DFT results

| crystal | symmetry | case | functional | result |
|---|---|---|---|---|
| tetragonal InY₂CaN | P4/mmm | - | HSE06 | ΔH_f -1.0 eV atom⁻¹ |
| tetragonal ordered GaMo₀.₅W₀.₅O₄F | P4̄m2 | uniaxial strain ∥ [100]: +1.6%, transverse dimensions constant | PBEsol | E(ε) − E(0) 2.269 meV/atom; tension-positive uniaxial stress 3.411 GPa |